First-principles data

- SnS2, 2D sheet, both in-plane lattice constants changed by -1.2%: PET-OMAD-S (machine-learned potential) lowest optical phonon at the zone centre (negative if imaginary) 192.9 cm⁻¹
- In4Y6CdMg [P4/mmm, No. 123]: PBEsol lowest optical phonon at the zone centre (negative if imaginary) 41.60 cm⁻¹
- Co5PtNi2 [I4/mmm]: EAM (force field) lowest optical phonon at the zone centre (negative if imaginary) 112.1 cm⁻¹
- Y2NiGa [P4/mmm]: MACE-MPA-0 (machine-learned potential) lowest optical phonon at the zone centre (negative if imaginary) 83.67 cm⁻¹
- Zn3IrZr4 [Pmmm, No. 47]: PBEsol lowest optical phonon at the zone centre (negative if imaginary) 62.99 cm⁻¹
- CoNi2Ag3Pt6 [Pm]: EAM (force field) lowest optical phonon at the zone centre (negative if imaginary) 34.88 cm⁻¹
- NiCo3Mn4 [I4/mmm, No. 139]: MACE-MPA-0 (machine-learned potential) lowest optical phonon at the zone centre (negative if imaginary) 157.5 cm⁻¹
- PbMn3Ge2 [P6/mmm, No. 191]: PBEsol lowest optical phonon at the zone centre (negative if imaginary) 76.78 cm⁻¹
- ordered In0.5Al0.5Te [I4/mcm, No. 140]: SevenNet-l3i5 (machine-learned potential) lowest optical phonon at the zone centre (negative if imaginary) 17.18 cm⁻¹
- Sc2Te [P6_3mc, No. 186]: SevenNet-l3i5 (machine-learned potential) lowest optical phonon at the zone centre (negative if imaginary) 54.24 cm⁻¹
- ZnAt2 [I-42d, No. 122]: PET-MAD-S 1.6 (machine-learned potential) (remark: doubtful: it relaxed to a cell whose proportions differ from the given one's by over 8%) lowest optical phonon at the zone centre (negative if imaginary) 33.21 cm⁻¹
- TaNa2CsSe4 [I-42m, No. 121]: AM05 lowest optical phonon at the zone centre (negative if imaginary) 38.99 cm⁻¹
- LiRu5Hf4 [P4/mmm, No. 123]: MACE-MPA-0 (machine-learned potential) lowest optical phonon at the zone centre (negative if imaginary) 41.25 cm⁻¹
- Ta3Nb2C5 [Immm]: PET-OMat-S (machine-learned potential) lowest optical phonon at the zone centre (negative if imaginary) 87.05 cm⁻¹
- Ga7NP3As3 [R3m]: MACE-MPA-0 (machine-learned potential) lowest optical phonon at the zone centre (negative if imaginary) 35.93 cm⁻¹
- Si [C2/m, No. 12], (010) biaxial strain, ε∥ = +3.6%, ε⊥ = 0: PBEsol lowest optical phonon at the zone centre (negative if imaginary) 94.49 cm⁻¹